Within r2SCAN + SOC, p-type transport in GeTe6Ti (space group C2/m) (remark: The undoped crystal's own electrons and holes change the coefficient by 10 μV/K or more up to 10¹⁹ per cm³ at 600 K and up to 10²⁰ at 900 K, and the second set's often at heavier doping and lower temperature too. Those values, of which some even have their sign reversed, hang on the gap, and on giving electrons and holes the same relaxation time. r2SCAN usually makes a gap too narrow. HSE06 gives these bands a gap of 0.48 eV) is found to have a thermopower at 600 K for a doping level of 1e+18 cm⁻³ of 10 μV K⁻¹, a thermopower at 600 K for a doping level of 1e+19 cm⁻³ of 276 μV K⁻¹, a thermopower at 600 K for a doping level of 1e+20 cm⁻³ of 202 μV K⁻¹ and a thermopower at 600 K for a doping level of 1e+21 cm⁻³ of 34 μV K⁻¹.